First-principles data

With SOGGA, we obtain for TiRu3C [Pm-3m, cubic] (at the lattice parameters of ZrRu3C) a density of states within about 0.2 eV of the Fermi energy of 0.287 states/eV per atom.

Calculations on SrMgSe2 [R-3m, rhombohedral] with PBEsol on HSE06 bands + SOC yield a spherically averaged electron mobility μn (300 K) of 76.14 cm²/Vs, a μn (⊥ c, T = 300 K) of 75.48 cm²/Vs, a mobility of electrons parallel to the c axis at room temperature of 77.44 cm²/Vs, an average in-plane electron mobility at room temperature (strain plane) of 75.48 cm²/Vs, a 300 K electron mobility, perpendicular to the plane of strain of 77.45 cm²/Vs and a hole mobility at room temperature averaged over x, y and z of 39.65 cm²/Vs.

Calculations on Ba2LaRuO6 [P-1, triclinic] with HSE06 (remark: not the ground state) yield a longest center-to-vertex distance in the O coordination polyhedron of 1.948 Å.

With PET-OMat-S (machine-learned potential), we obtain for ordered AlP0.8Sb0.2 [I-4, tetragonal] a mean atomic volume of 22.4 Å³/atom.

With MGGAC, we obtain for LaRhNi [Imma, orthorhombic] a calculated band gap of 0.00 eV.

Calculations on Ti3C2Si [P6_3/mmc, hexagonal] with HSE03 yield a density of states within about 0.4 eV of the Fermi energy of 0.266 states/eV per atom.

With HSE06, we obtain for RhSn2 [I4/mcm] (+3% biaxial strain in the (110) plane) a min. optical phonon freq. at Γ (imag. as negative) of 82.57 cm⁻¹.

Calculations on calcium nitride (Ca3N2) [P-3m1, trigonal] with r2SCAN yield a mean atomic volume of 17.3 Å³/atom.

With PBEsol, we obtain for Ba2CaMoO6 [C2/m, monoclinic] a min. optical phonon freq. at Γ (imag. as negative) of 31.98 cm⁻¹.

Calculations on CuGaSeTe [I2_12_12_1, orthorhombic] ((100) in-plane biaxial strain of +0.8%) with PET-OMat-S+D3(BJ) (machine-learned potential) yield an E_strain of 0.573 meV per atom and an avg. in-plane stress (+ = tension) of 0.490 GPa.

Calculations on Ga3BiSe4Te2 [Cm] (on the lattice of BiSb3Se4Te2) with r²SCAN+rVV10 (remark: without LO-TO splitting) yield an ω_max(Γ) of 253 cm⁻¹.

Calculations on NiGa2Se4 [P-42m, tetragonal] with HSE06 yield a highest spin magnetic moment among all atomic sites of 1.542 μB.

With PBEsol+D3(BJ), we obtain for NaCaCdSb [F-43m, cubic] (remark: doubtful: the gap is so narrow that the bands may be inverted) an electron effective mass of 0.17 m₀.

With PET-OMAD-S (machine-learned potential), we obtain for GeB [Iba2, orthorhombic] a mean atomic volume of 13.3 Å³/atom.

Calculations on ZnAlBS4 [I-4] with r2SCAN yield an electron effective mass of 0.51 m₀.

Calculations on Hf3Si [Pm-3m, cubic] with RPA@r²SCAN yield a ΔEf of -0.25 eV per atom.